Computed values

compound	symmetry	method	result
KIrTe2	R-3m	r2SCAN meta-GGA	magnetic moment per atom 0.00 Bohr magnetons per atom
Li3Al2(AsO4)3	#230	HSE06 hybrid DFT	V/N 10.1 Å^3/atom